hexagonal Cr2AlC(0001) on rhombohedral YOF(0001) | r2SCAN+rVV10 with HSE06 band edges (remark: this method failed a lab check: a barrier's change between two metals on one substrate) | electron Schottky barrier: 2.17 eV | hole Schottky barrier: 4.49 eV
P63/mmc Cr2AlC(0001) on P63mc BeO(11-20) | r2SCAN+rVV10 (remark: this method failed a lab check: work of separation) | work of separation per unit area: 1.37 J/m2
La on AlSb(110) | r2SCAN with HSE06 band edges (remark: this method failed a lab check: a barrier's change between two contacts on one III–V crystal; this method failed a lab check: a barrier's change between two nitrides or other such compounds on Si or Ge) | electron Schottky barrier: 0.59 eV | hole Schottky barrier: 0.98 eV
crystalline Mo3ZrN4 in contact with Al2O3, with 7 O/nm² at the interface | r2SCAN with HSE06 band edges (remark: a learned potential made the glass; doubtful) | hole Schottky barrier: 2.775 eV